Simulation summary

ReNi2In (Fm-3m)
functional: DFT (PBEsol)
N(E) within ~0.4 eV of EF: 1.173 states/eV per atom
spin polarization near the Fermi level: 5.64 %
largest local magnetic moment (spin contribution): 0.889 μB

CoNiSe4 (P2/m)
functional: DFT (PBEsol)
bulk elastic modulus: 119 GPa

Ge2MoCrTe6 (R3), sheet, 1 layer
functional: DFT (PBE)
largest local magnetic moment (spin contribution): 3.167 μB

Pb2Sn4Se3Te3 (P2/m), Au substituting for Sn (site 2 of 2), 1 in 8
functional: DFT (PBEsol)
energy of substitution: 1.18 eV

Ga4AlP5 (I-4m2)
functional: DFT-LDA
remark: doubtful: it includes the strain energy of another functional's geometry
formation enthalpy: -0.44 eV/atom

FeCoPt2 (Pmmm)
functional: DFT (PBEsol)
formation enthalpy: -0.14 eV/atom

NaAlGe (P4/nmm)
functional: DFT (PBEsol)
N(E) within ~0.4 eV of EF: 0.166 states/eV per atom

tetragonal WO3 (P4/ncc), (100) surface, 13.4 Å film
functional: BLYP
ionization potential (IP): 8.49 eV